Simulation summary

Calculations on ilmenite-type LiNbO3 (R-3) (gap: HSE06) with the Bethe-Salpeter equation (on r2SCAN's bands) yield an Eb^BSE (lowest singlet exciton) of 1.129 eV, an energy separation from S1 to the first bright excitonic state of 74 meV, an energy difference ΔE between the first non-dark singlet state and the lowest singlet state of 74 meV, a total oscillator strength f_tot of the first bright exciton of 0.15 per nm³, an oscillator strength of the first bright exciton along its strongest polarization direction of 0.4 per nm³ and an energy of the lowest singlet exciton relative to the lowest triplet of 295.4 meV.

With r2SCAN meta-GGA, we obtain for Na2SrP6 (P6/mmm) an average volume per atom of 24.6 Å3/atom.

Calculations on Na2SnI4 (P-1, #2) (gap: HSE06, wavelength: 589, thickness: 500) with an independent-particle absorption spectrum (r2SCAN, shifted to HSE06's gap) yield a calculated absorption onset relative to the band gap of 0.03 eV, a real part of the complex refractive index at 589 nm of 2.45 and an optical birefringence at 589 nm of 0.506.

Calculations on Cs2KLaF6 (Fm-3m) with r2SCAN meta-GGA yield a magnetic moment of 0.00 μB/atom.

Calculations on Ga2SnO4 (Ama2, #40) with DFT (PBEsol) yield a mass per unit volume of 5.16 g cm⁻³.

With r2SCAN meta-GGA, we obtain for ScRh3Ir2 (P-3m1) a mass per unit volume of 14.05 g cm⁻³, an atomisation energy per atom of 6.23 eV/atom and a DOS at the Fermi level of 0.794 per eV per atom.

Calculations on Pd3Pb2Se2 (R-3m) with r2SCAN, from the Fermi surface yield a ⟨ωp⟩ of 2.05 eV.

Calculations on Ba2ZnF6 (I4/mmm) with HSE06 hybrid DFT yield a calculated energy band gap of 7.27 eV.

Calculations on BaSr2Ca (P4/mmm) with isotropic Eliashberg theory in PBEsol yield a Tc (isotropic Migdal–Eliashberg) of 0.0 K.

Calculations on TaO2(ClO2) (C2/m, #12) with r2SCAN+rVV10 yield an average volume per atom of 14.7 Å3/atom.

Calculations on Ta2CoNiH3 (Cm) with r2SCAN meta-GGA yield an average volume per atom of 9.3 Å3/atom.

Calculations on RbBa2AgO4 (I4/mmm, #139) with G0W0 from r2SCAN, before the exciton yield a calculated G₀W₀ quasiparticle gap (excitonic effects neglected) of 3.76 eV.